DFT results

formula  space group  functional  result
MgGeIrO6  #163  r²SCAN+SOC  orbital magnetic moment of iridium with spins along [0.28 0 1] -0.021 μ_B; orbital magnetic moment of oxygen with spins along [0.28 0 1] 0.011 μ_B; orbital magnetic moment of iridium with spins along [120] 0.010 μ_B; orbital magnetic moment of oxygen with spins along [120] 0.010 μ_B
tantalum iron boride TaFeB3  #63  r²SCAN+SOC  orbital magnetic moment of tantalum with spins along [1 0.02 0] -0.007 μ_B; orbital magnetic moment of iron with spins along [1 0.02 0] 0.047 μ_B
intermetallic V2FeCo9  #123  r²SCAN+SOC  orbital magnetic moment of iron with spins along c 0.054 μ_B; orbital moment of Fe for a-axis magnetisation 0.053 μ_B
intermetallic Cr2Ni9Cu  #123  r²SCAN+SOC  orbital magnetic moment of chromium with spins along c 0.005 μ_B; orbital moment of Cr for a-axis magnetisation 0.006 μ_B
rubidium sodium chromium hydride Rb2NaCrH6  #225  r²SCAN+SOC  orbital magnetic moment of chromium with spins along c -0.017 μ_B; orbital moment of Cr for a-axis magnetisation -0.017 μ_B
scandium manganese antimonide ScMnSb2  #129  r²SCAN+SOC  orbital magnetic moment of scandium with spins along c 0.008 μ_B; orbital magnetic moment of manganese with spins along c 0.019 μ_B; orbital moment of Mn for a-axis magnetisation 0.026 μ_B
intermetallic CoNiPt  #44  r²SCAN+SOC  orbital magnetic moment of cobalt with spins along c 0.070 μ_B; orbital magnetic moment of nickel with spins along c 0.039 μ_B; orbital magnetic moment of platinum with spins along c 0.085 μ_B; Ni orbital magnetic moment (spin quantization axis along b) 0.035 μ_B; Pt orbital magnetic moment (spin quantization axis along b) 0.091 μ_B
MnIr4  I4/m  r²SCAN+SOC  orbital moment of Mn for a-axis magnetisation 0.084 μ_B
intermetallic Co14Al  #136  r²SCAN+SOC  orbital magnetic moment of aluminum with spins along c -0.003 μ_B
intermetallic FePd2Zn  #123  r²SCAN+SOC  orbital magnetic moment of iron with spins along c 0.073 μ_B; orbital magnetic moment of palladium with spins along c 0.018 μ_B; orbital moment of Fe for a-axis magnetisation 0.051 μ_B; orbital moment of Pd for a-axis magnetisation 0.020 μ_B
chromium rhodium boride Cr2RhB2  #71  r²SCAN+SOC  orbital moment of Cr for a-axis magnetisation -0.005 μ_B; orbital magnetic moment of chromium with spins along c -0.005 μ_B
intermetallic ScW2Fe9  #166  r²SCAN+SOC  orbital magnetic moment of tungsten with spins along c 0.039 μ_B; orbital moment of Sc for a-axis magnetisation -0.006 μ_B; orbital moment of W for a-axis magnetisation 0.051 μ_B